## reaction Ru(dmpd)2* → Ru(dmpd)* + dmpd* on Ru(10-11), dmpd: 2,4-dimethylpentadienyl
harmonic transition-state theory on rev-vdW-DF2 results
remark: this method missed its lab check on barriers; the path may rise further; only an estimate, as no saddle converged
log10 of the forward rate constant in s⁻¹ (200 °C): 11.2
log10 of the forward rate constant in s⁻¹ (300 °C): 11.5
log10 of the forward rate constant in s⁻¹ (400 °C): 11.7
log10 of the backward rate constant in s⁻¹ (300 °C, per site at unit coverages): -23.3

## splitting of surface-bound CHCCHCC into surface-bound CCCHCC and H on the Al/Co-terminated (110) face of CoAl already carrying 4.4 adsorbed oxygen atoms per square nanometer, in-plane cell area 0.91 nm²
harmonic transition-state theory on rev-vdW-DF2 results
remark: this method missed its lab check on clean surfaces' barriers; the layer rearranges into a lower form than its reference; counts from the reactant's rearranged layer
log10 of the forward rate constant in s⁻¹ (200 °C): 7.9
log10 of the forward rate constant in s⁻¹ (300 °C): 8.9
log10 of the forward rate constant in s⁻¹ (400 °C): 9.6
log10 of the backward rate constant in s⁻¹ (300 °C, per site at unit coverages): 4.9

## surface reaction TaCl₅* → TaCl₄* + Cl* on silicon-terminated TaSi₂(101̄2) precovered with 3.9 N(CH₃)₂/nm², in-plane cell area 1.53 nm²
harmonic transition-state theory on RPBE//rev-vdW-DF2 results
remark: the layer rearranges into a higher form than its reference, and a lower one may exist; the barrier may be far too high, as the top wasn't joined to the reactant; no saddle, as the path falls straight to the products; may be too fast, as any rise to the separated fragments isn't counted; the reactant is unbound in this method, so this means little
log10 of the forward rate constant in s⁻¹ (200 °C): -25.4
log10 of the forward rate constant in s⁻¹ (300 °C): -19.0
log10 of the forward rate constant in s⁻¹ (400 °C): -14.5

## reaction Sc(Me-amd)Cp2* → Sc(Me-amd)(Cp)* + (Cp)* on Al/Sc-terminated Al3Sc(111) precovered with 6.9 H per nm², 2.03 nm² cell, Me-amd: N,N'-dimethylacetamidinate
harmonic transition-state theory on r²SCAN+rVV10//rev-vdW-DF2 results
remark: the same calculation in rev-vdW-DF2 missed its lab check on clean surfaces' barriers; the search may have missed a lower arrangement of the layer; the barrier may be far too high, as the top wasn't joined to the reactant; no saddle, as the path falls straight to the products; may be too fast, as any rise to the separated fragments isn't counted
log10 of the forward rate constant in s⁻¹ (200 °C): 2.7
log10 of the forward rate constant in s⁻¹ (300 °C): 4.2
log10 of the forward rate constant in s⁻¹ (400 °C): 5.2